Calculated properties

* amorphous SiO2 with a surface OH density of 4.1 nm⁻², Cl atom (bonded to Al; accepting an H bond from O; one of 3 alike) of intact adsorbed AlCl3, adsorbate coverage of 0.69 per nm²: r2SCAN ΔSCF on r2SCAN+rVV10 geometries (remark: not checked against measurements; one small patch, and a learned potential made the glass; the surface is metastable, as it has a lower form) Cl 2p3/2 BE shift (reference: Cl attached to Al in AlCl3 vapor) -1.32 eV, ΔBE_initial(Cl 2p3/2) vs. Cl bonded to Al in AlCl3(g) -0.71 eV, core-hole screening part of the Cl 2p3/2 CLS relative to Cl bonded to Al in an isolated AlCl3 molecule -0.61 eV
* clean (0001) surface of cobalt, Cl atom (bonded to 3 Co of the surface) of reacted AlMe2Cl (split into CH3Al (on Co), CH3 (on Co) and Cl (on Co)), adsorbate coverage of 1.19 per nm²: r2SCAN ΔSCF on r2SCAN+rVV10 geometries (remark: not checked against measurements; other products may be lower) core-level Cl 2p3/2 binding-energy shift (relative to Cl bonded to Al in gaseous AlMe2Cl, after adding the adsorbate-free surface's work function) -1.62 eV, initial-state part of the Cl 2p3/2 shift (relative to Cl bonded to Al in gaseous AlMe2Cl, after adding the adsorbate-free surface's work function) 1.71 eV, final-state (screening) part of the Cl 2p3/2 shift (relative to Cl bonded to Al in gaseous AlMe2Cl, after adding the adsorbate-free surface's work function) -3.33 eV
* a-Si3N4 with 4.3 NH2/nm² and 4.3 NH/nm², Cl atom (bonded to 3 F, and to N of the surface) of intact adsorbed ClF3, adsorbate coverage of 0.86 per nm²: HSE06 ΔSCF on r2SCAN+rVV10 geometries (remark: not checked against measurements; one small patch, and a learned potential made the glass; the surface is metastable, as it has a lower form; at best metastable, as a reacted form is lower; less sure, as electrons probably drifted into a level that the hole pulls down) shift in Cl 2p3/2 core ionisation energy relative to chlorine attached to 3 F in ClF3 gas -5.43 eV
* Si(100)-(2×1) with two F atoms per dimer, one at each end, Cl atom (in Cl2HSi; bonded to Si; one of 2 alike) of reacted SiHCl3 (split into Cl2FHSi (with F from the slab, with no bond to the surface) and Cl (on Si)), adsorbate coverage of 0.85 per nm²: PBEsol ΔSCF on r2SCAN+rVV10 geometries (remark: not checked against measurements; other products may be lower) Cl 2p3/2 BE shift (reference: Cl attached to Si in SiHCl3 vapor) -0.75 eV
* bare Cu(111), Cl atom (in Cl3MoO; bonded to Mo, and to Cu of the surface) of reacted MoOCl4 (split into Cl3MoO (on Cu) and Cl (on Cu)), coverage 1.14 per nm²: r2SCAN ΔSCF on r2SCAN+rVV10 geometries (remark: not checked against measurements; other products may be lower) Cl 2p3/2 core-electron binding energy shift (ΔCEBE) relative to Cl bound to Mo in an isolated MoOCl4 molecule once the adsorbate-free substrate's work function is added -2.62 eV, initial-state contribution to the Cl 2p3/2 core-level shift relative to Cl bonded to Mo in gas-phase MoOCl4, with the work function of the adsorbate-free surface added -0.25 eV, final-state relaxation contribution to the Cl 2p3/2 chemical shift from chlorine bonded to molybdenum in the free MoOCl4 molecule, vacuum-referenced by adding the adsorbate-free surface's work function -2.37 eV
* clean (111) surface of iridium, Cl atom (bonded to 3 Ir of the surface; one of 2 alike) of the adsorbed product of the step SiH2Cl* → SiH2* + Cl* (earlier: SiH2Cl2 dissociates at its bond to Cl), adsorbate coverage of 0.98 per nm²: RPBE ΔSCF on r2SCAN+rVV10 geometries (remark: not checked against measurements; one H had left the Si atom beforehand, which the equation doesn't show; the product may have lower forms) Cl 2p3/2 core-electron binding energy shift (ΔCEBE) relative to Cl bound to Si in an isolated SiH2Cl2 molecule once the adsorbate-free substrate's work function is added -2.30 eV
* bare Mo(110), Cl atom (in Cl3W; bonded to W, and to 2 Mo of the surface; Cl-W 2.44 Å, Cl-surface Mo 2.60 to 2.65 Å) of the adsorbed product of the step WCl4* → WCl3* + Cl* (earlier: WCl5 dissociates at its bond to Cl), coverage 0.89 per nm²: RPBE ΔSCF on r2SCAN+rVV10 geometries (remark: not checked against measurements; the product may have lower forms) Cl 2p3/2 core-electron binding energy shift (ΔCEBE) relative to Cl bound to H in an isolated HCl molecule once the adsorbate-free substrate's work function is added -3.23 eV
* pristine RuAl(110), Cl atom (in Cl4Ta; bonded to Ta, and to Ru of the surface) of reacted TaCl5 (split into Cl4Ta (on Al and Ru) and Cl (on Al and Ru)), adsorbate coverage of 1.00 per nm²: r2SCAN ΔSCF on r2SCAN+rVV10 geometries (remark: not checked against measurements; other products may be lower) Cl 2p3/2 binding energy shift relative to the average over inequivalent Cl atoms bonded to Ta in gas-phase TaCl5, with the adsorbate-free surface's work function added -2.43 eV, initial-state part of the Cl 2p3/2 shift (relative to Cl bonded to Ta in gaseous TaCl5, the mean over its unlike such atoms, after adding the adsorbate-free surface's work function) 0.00 eV, final-state (screening) part of the Cl 2p3/2 shift (relative to Cl bonded to Ta in gaseous TaCl5, the mean over its unlike such atoms, after adding the adsorbate-free surface's work function) -2.43 eV